reaction IrOCl(g) + e⁻ → IrO⁺(g) + Cl⁻(g) + e⁻ / PBE0-D3(BJ)//ωB97X-D3(BJ) (remark: not checked against measurements) / thermochemical threshold at 0 K: 9.75 eV
aqueous cleavage of the In-O bond of In(OH)2(H2O)-OIn(OH)2(H2O) (a cluster model of In2O3) by oxalic acid, 3 further explicit waters, etchant at 1 mol/L, a path on which the metal first binds the new group / ωB97M-V/C-PCM//B3LYP-D4 (remark: this method missed its lab check; no saddle was found, so a constrained structure stands in for it; includes the metal's uptake of water; the metal may hold too few waters; forms with a further bridge, which can be much lower, were left out) / TS3 free energy vs. free reactants (In-O bond rupture, 25 °C): -76.7 kJ mol⁻¹
the reaction CHNH* → CNH* + H* on Mo/N-terminated β-Mo2N(001) / rev-vdW-DF2 (remark: not checked against measurements; the program warned about an electronic state) / energy of reaction with all species adsorbed separately: 0.05 eV
bare (110)-oriented tungsten surface, surface W atom (bonded to 10 W, and to O of the adsorbate; 0.1 Å above the adsorbate-free surface's top heavy atom; one of 2 alike) beside reacted Si(OEt)4 (split into C6H15O3Si (on W) and C2H5O (on W)), coverage 0.88 per nm² / r²SCAN+rVV10 (remark: other products may be lower) / min. W-W bond distance: 2.73 Å / length of the longest tungsten–tungsten bond: 3.22 Å / W(surface)-O(adsorbate) bond distance: 2.18 Å
amorphous Al2O3 with 7.2 OH per nm², reaction OH* + pyrrole → NC4H4* + H2O, 1.11 nm² cell / ωB97M-V//r²SCAN+rVV10 (remark: r2SCAN+rVV10 missed its lab check on barriers; includes a surface proton's move; one patch of a glass that a learned potential made; other bonds change too; the slab has a lower form) / reaction barrier from the adsorbed state: 1.08 eV
the gas-phase abstraction TaCl5 + SiCl3 → TaCl4 + SiCl4 / PBE0-D3(BJ)//ωB97X-D3(BJ) (remark: the same calculation in ωB97M-V missed its lab check on transition metals' reaction enthalpies; strong spin-orbit coupling is left out) / molar reaction enthalpy Δ_rH at T = 298 K: -95.8 kJ mol⁻¹
rutile SnO2 (space group P42/mnm), Ga on Sn's site, in its lowest form at each charge / HSEsol (remark: not checked against measurements) / (+1/0) donor level above the valence band: 0.27 eV / ∂(ε(+1/0) − E_VBM)/∂P: -8 meV/GPa / pressure dependence of the (+1/0) level depth below E_C, d(E_C − E_T)/dP: 61 meV/GPa
gaseous WCl3 / ωB97M-V//PBE0-D3(BJ) / energy of the broken-symmetry doublet relative to the quartet: 47.3 kJ mol⁻¹
the gas-phase reaction Si(OMe)4 → SiH(OMe)3 + HCHO / ωB97M(2)//PBE0-D3(BJ) (remark: not checked against measurements) / one-step activation enthalpy at 298 K: 323.9 kJ mol⁻¹
(101) surface of α-cristobalite SiO₂ with 4.9 NH₂ groups per nm², band of the twist of CH2 bonded to C and N (3 modes per cell) at the reacting site after the step N-H* + Hf(NEtMe)4 → N-Hf(NEtMe)3* + HNEtMe, 1.6 nm² cell / rev-vdW-DF2 (remark: such values missed their lab check in r2SCAN+rVV10; one of several forms of this termination; the product may have lower forms) / mean harmonic wavenumber weighted by IR intensity: 1283 cm⁻¹
2O_S (adjacent sites, opposite S planes) in freestanding 1L 2H-MoS₂ / dielectric-dependent range-separated hybrid r²SCAN / charge state with the lowest formation energy at midgap E_F: 0.00 e / unique stable charge state: 0.00 e
C (space group Fd3̄m), in biaxial tension in (110), equal strains in the plane, free along its normal / HSE06 on r²SCAN geometries (remark: not checked against measurements) / theoretical biaxial strength estimated at the peak-stress strain from r2SCAN: 101.8 GPa
GaCl(AsH₃) → Ga(AsH₃) + Cl (gas phase) / B2GP-PLYP-D3(BJ)//ωB97X-D3(BJ) (remark: not checked against measurements) / ΔE_diss(0 K): 4.69 eV
a-HfO₂ slab with 6.7 surface OH per nm², reaction O-H* + HfCp2Me2 → O-Hf(C5H5)Me2* + CpH (HfCp2Me2 = bis(cyclopentadienyl)dimethylhafnium) at a full inhibitor layer of aniline (bound by aniline + OH* → C6H6N* + H2O; 4.2 per nm²), less one molecule per cell,, 1.19 nm² cell / r²SCAN+rVV10 (remark: not checked against measurements; a surface atom is drawn up, over an unknown barrier; an unconfirmed saddle; one patch of a glass that a learned potential made) / E_TS relative to the separated reactants: 2.00 eV / reaction barrier from the adsorbed state: 2.79 eV / ΔE‡ shift of the TS level by the inhibitor (inhibited − uninhibited, best site on each): 2.03 eV
rock-salt LaSb (space group Fm3̄m), r2SCAN structure / r²SCAN + spin-orbit coupling (remark: without dispersion, so weakly bound layers or chains may lie too far apart; its Fermi surface is small, so slight doping could change this greatly) / ⟨v_F⟩: 4.72 ×10⁵ m/s
electron-attachment-induced dissociation of gaseous NH into H⁻ and a neutral nitrogen atom / ωB97M-V//ωB97X-D3(BJ) (remark: not checked against measurements) / thermochemical threshold at 0 K: 2.69 eV